Simulation summary

rhombohedral BaNiS2O8 (space group #148)
functional: r²SCAN
strong-absorption onset (α = 10 μm⁻¹): 4.415 eV
589 nm reflectivity: 7.753 %
index of refraction n for 589 nm light: 1.772
k (589 nm): 0.000
index of refraction n for 193 nm light: 1.858
k (193 nm): 0.226

monoclinic lead tin zinc selenide (Pb2SnZnSe4) (space group #6), lattice fixed to that of Pb2SnZnS4
functional: HSE06
strong-absorption onset (α = 10 μm⁻¹): 2.267 eV
589 nm reflectivity: 31.93 %
index of refraction n for 589 nm light: 3.578
k (589 nm): 0.256
index of refraction n for 193 nm light: 1.544
k (193 nm): 2.107

orthorhombic yttrium gallium oxide (Y3GaO6) (space group #36), at 5 gigapascals
functional: PBEsol
strong-absorption onset (α = 10 μm⁻¹): 4.796 eV
589 nm reflectivity: 13.10 %
index of refraction n for 589 nm light: 2.135
k (589 nm): 0.000
index of refraction n for 193 nm light: 2.619
k (193 nm): 0.704

tetragonal Pb2ZnGe2O7 (space group #113), at 9 gigapascals
functional: r²SCAN
strong-absorption onset (α = 10 μm⁻¹): 4.178 eV
589 nm reflectivity: 13.18 %
index of refraction n for 589 nm light: 2.140
k (589 nm): 0.000
index of refraction n for 193 nm light: 2.167
k (193 nm): 1.080

AgSbS2 (space group Pnma), at 3 GPa
functional: HSE06
strong-absorption onset (α = 10 μm⁻¹): 2.562 eV
589 nm reflectivity: 30.36 %
index of refraction n for 589 nm light: 3.454
k (589 nm): 0.001
index of refraction n for 193 nm light: 1.977
k (193 nm): 1.765

CsMg3ZnPAs2 (space group Pmm2)
functional: r2SCAN+rVV10
strong-absorption onset (α = 10 μm⁻¹): 2.635 eV
589 nm reflectivity: 27.32 %
index of refraction n for 589 nm light: 3.184
k (589 nm): 0.131
index of refraction n for 193 nm light: 1.160
k (193 nm): 2.114

monoclinic SiH4 (space group #15), at 4 gigapascals
functional: rev-vdW-DF2
strong-absorption onset (α = 10 μm⁻¹): 6.035 eV
589 nm reflectivity: 10.33 %
index of refraction n for 589 nm light: 1.947
k (589 nm): 0.000
index of refraction n for 193 nm light: 3.374
k (193 nm): 0.629

rhombohedral hafnium titanium iron antimonide (HfTiFe3Sb2) (space group #160)
functional: HSE06
strong-absorption onset (α = 10 μm⁻¹): 2.057 eV
589 nm reflectivity: 50.70 %
index of refraction n for 589 nm light: 5.870
index of refraction n for 193 nm light: 1.963
k (193 nm): 2.134

monoclinic magnesium tantalum oxide (Mg2Ta2O7) (space group #12), uniaxial strain ε = -1.5% along [100]
functional: DD-r2SCANH
strong-absorption onset (α = 10 μm⁻¹): 7.446 eV
589 nm reflectivity: 7.672 %
index of refraction n for 589 nm light: 1.766
k (589 nm): 0.000
index of refraction n for 193 nm light: 2.044
k (193 nm): 0.000

monoclinic Si3GeC6 (space group #8)
functional: r²SCAN
strong-absorption onset (α = 10 μm⁻¹): 3.791 eV
589 nm reflectivity: 23.46 %
index of refraction n for 589 nm light: 2.878
k (589 nm): 0.025
index of refraction n for 193 nm light: 3.687
k (193 nm): 1.588

triclinic magnesium bismuth oxide (MgBi4O8) (space group #2)
functional: PBEsol
strong-absorption onset (α = 10 μm⁻¹): 1.197 eV
589 nm reflectivity: 19.34 %
index of refraction n for 589 nm light: 2.434
k (589 nm): 0.527
index of refraction n for 193 nm light: 1.739
k (193 nm): 1.789

orthorhombic potassium oxide (K2O) (space group #62)
functional: HSE06
strong-absorption onset (α = 10 μm⁻¹): 4.737 eV
589 nm reflectivity: 7.488 %
index of refraction n for 589 nm light: 1.754
k (589 nm): 0.000
index of refraction n for 193 nm light: 2.288
k (193 nm): 0.983

rhombohedral lutetium aluminum oxide (LuAlO3) (space group #160)
functional: PBEsol
strong-absorption onset (α = 10 μm⁻¹): 5.175 eV
589 nm reflectivity: 14.03 %
index of refraction n for 589 nm light: 2.198
k (589 nm): 0.000
index of refraction n for 193 nm light: 2.817
k (193 nm): 1.119
experiment: LuAlO3 (Pnma): refractive index 1.94 (single crystal, at 365 nm, Ce-activated)

monoclinic yttrium aluminum tantalum oxide (YAlTa2O8) (space group #3)
functional: HSE06
strong-absorption onset (α = 10 μm⁻¹): 5.877 eV
589 nm reflectivity: 12.03 %
index of refraction n for 589 nm light: 2.062
k (589 nm): 0.000
index of refraction n for 193 nm light: 2.930
k (193 nm): 0.646

trigonal rubidium sodium cobalt hydride (Rb2NaCoH6) (space group #164), [0001]–[1-100] shear strain: +1.2%
functional: PBEsol
strong-absorption onset (α = 10 μm⁻¹): 3.802 eV
589 nm reflectivity: 11.01 %
index of refraction n for 589 nm light: 1.991
k (589 nm): 0.052
index of refraction n for 193 nm light: 1.326
k (193 nm): 0.630

orthorhombic H4NiO2I2 (space group #53), at 2.5 gigapascals
functional: r2SCAN+rVV10
strong-absorption onset (α = 10 μm⁻¹): 2.227 eV
589 nm reflectivity: 21.65 %
index of refraction n for 589 nm light: 2.724
k (589 nm): 0.195

tetragonal magnesium carbide (MgC2) (space group #136)
functional: r²SCAN
strong-absorption onset (α = 10 μm⁻¹): 4.986 eV
589 nm reflectivity: 13.38 %
index of refraction n for 589 nm light: 2.153
k (589 nm): 0.000
index of refraction n for 193 nm light: 2.927
k (193 nm): 1.897

trigonal cesium molybdenum fluoride (Cs2MoF6) (space group #164)
functional: r²SCAN
strong-absorption onset (α = 10 μm⁻¹): 5.154 eV
589 nm reflectivity: 5.646 %
index of refraction n for 589 nm light: 1.623
k (589 nm): 0.000
index of refraction n for 193 nm light: 1.504

rhombohedral lanthanum lead iodide (La2PbI2) (space group #166), -0.5% (001) biaxial strain
functional: LDA
strong-absorption onset (α = 10 μm⁻¹): 0.537 eV
589 nm reflectivity: 27.83 %
index of refraction n for 589 nm light: 2.443
k (589 nm): 1.298
index of refraction n for 193 nm light: 1.100
k (193 nm): 1.829

RbNaPo (space group P4/nmm)
functional: HSE06
strong-absorption onset (α = 10 μm⁻¹): 3.155 eV
589 nm reflectivity: 18.24 %
index of refraction n for 589 nm light: 2.485
k (589 nm): 0.107
index of refraction n for 193 nm light: 1.294
k (193 nm): 1.540

orthorhombic AuS2TaO7 (space group #63), lattice fixed to that of AgS2TaO7
functional: GW (G0W0 from PBE)
strong-absorption onset (α = 10 μm⁻¹): 4.917 eV
589 nm reflectivity: 11.22 %
index of refraction n for 589 nm light: 2.007
k (589 nm): 0.000
index of refraction n for 193 nm light: 2.773
k (193 nm): 0.690

tetragonal hafnium zirconium tin oxide (Hf2ZrSnO8) (space group #111)
functional: DD-PBE0
strong-absorption onset (α = 10 μm⁻¹): 6.148 eV
589 nm reflectivity: 12.49 %
index of refraction n for 589 nm light: 2.093
k (589 nm): 0.000
index of refraction n for 193 nm light: 2.757
k (193 nm): 0.333

ScBiSb2S3Te3 (space group Pm)
functional: mTASK
remark: doubtful
strong-absorption onset (α = 10 μm⁻¹): 1.746 eV

orthorhombic MnGaNO (space group #29)
functional: PBEsol
remark: not the ground state
strong-absorption onset (α = 10 μm⁻¹): 3.242 eV
589 nm reflectivity: 18.20 %
k (589 nm): 0.218
index of refraction n for 193 nm light: 2.146
k (193 nm): 1.248